Simulation summary

## Ni2ThP2 (I4/mmm, #139)
r2SCAN meta-GGA results
density ρ: 8.85 g/cm3
crystal binding energy relative to isolated atoms: 5.45 eV per atom
electronic DOS g(E_F): 0.554 per eV per atom

## Mg4Se3S (P-43m, #215)
r2SCAN meta-GGA results
density ρ: 3.00 g/cm3
formation energy ΔE_cp relative to the most competing phases: 17 meV atom⁻¹
crystal binding energy relative to isolated atoms: 3.68 eV per atom